First-principles data

compound; symmetry; system; functional; remark; result
LiMnAu2; #225; spin arrangement: tetrahedral; LDA; doubtful; E − E(FM start) 13.87 meV per Mn atom
Hf3Ir2PdZnIn2; #38; -; PBEsol; -; formation energy from the elements -0.67 eV atom⁻¹
Cs4Ca4AsPSb2; #39; -; PBEsol; -; harmonic mean of the directional hole effective masses 2.580 m_0
RuNiF6; #148; -; PBEsol; -; "density of states within about 0.2 eV of the Fermi energy 0.562 states/eV per atom; spin polarization near the Fermi level -99.91 %; highest spin moment of any atom 1.675 μB"
Bi3O4At; #123; -; HSE06; -; "density 9.557 g/cm³; mean nearest-neighbour distance 2.460 Å; cell length a 3.977 Å; unit-cell parameter c 9.896 Å; mean radius of the first coordination shell around the bismuth site 2.361 Å"
Fe2BiO; #141; -; SOGGA11; doubtful: it includes the strain energy of another functional's geometry; formation energy from the elements -0.19 eV atom⁻¹
SrLa2SnO6; #146; -; HSE06; -; average volume per atom 15.8 Å³/atom
Fe3Co4Si; #139; -; PBEsol; -; formation energy from the elements -0.21 eV atom⁻¹
Zr3Co4Ge2Si2; #71; -; HSE06; -; density of states within about 0.4 eV of the Fermi energy 0.374 states/eV per atom
PdPtNi4B2; #38; under biaxial strain of +1.6% in the (001) plane, other dimensions fixed; optB88-vdW; -; density of states within about 0.2 eV of the Fermi energy 0.655 states/eV per atom
Zr2Au4Mg3; #12; with the lattice vectors of Zr2Au4Zn3; AM05; -; density of states within about 0.2 eV of the Fermi energy 0.533 states/eV per atom
higher manganese silicide Mn4Si7; -; uniaxial strain ε = +1.6% along [001]; r2SCAN; doubtful; "mean electronic dielectric constant ε∞ 25.74; directionally averaged long-wavelength refractive index 5.074"
Ag2CuAl2; #107; -; vdW-DF-C09; doubtful: it includes the strain energy of another functional's geometry; formation energy from the elements -0.05 eV atom⁻¹
TaMoCo5Ru; #123; -; MACE-MPA-0 (machine-learned potential); -; softest optical mode frequency at q = 0 (negative if unstable) 115.8 1/cm
MgAl2Se4; #46; Ima2-type ordering; r2SCAN; -; formation energy from the elements -1.12 eV atom⁻¹
CsRbAgP; #11; -; rSCAN; doubtful; electron band mass 0.46 m_0